| Formula | Case | Method | Remark | Reaction energy of ligand uptake [eV] |
|---|---|---|---|---|
| clean α-Al$_2$O$_3$(0001) | reaction Al(acac)* + Hacac(g) → Al(acac)2* + H* (on O) at a top Al atom (originally bonded to 3 O), 1.37 nm^2 surface supercell | ωB97M-V//r²SCAN+rVV10 | not checked against measurements; a state may be metastable; crowded by its periodic images | -2.66 |
| α-AlF3(01-12) with one added AlF3 unit | reaction Al* + F* + Zn(C2H5)2(g) → Al(C2H5)* + ZnF(C2H5)(g) at the added Al atom (originally bonded to 5 F), 1.92 nm² cell | rev-vdW-DF2//r²SCAN+rVV10 | not checked against measurements | 0.54 |
| chlorinated ($\bar{1}$11) facet of m-HfO$_2$ carrying 9.2 Cl per square nanometre | reaction Hf* + N2H4(g) → Hf(N2H4)* at a top Hf atom (originally bonded to 4 O and 3 Cl), 1.31 nm^2 surface supercell | HSE06-D3(BJ)//r²SCAN+rVV10 | not checked against measurements; includes the strain of a crowded layer; may include a rearrangement of the surface | -1.72 |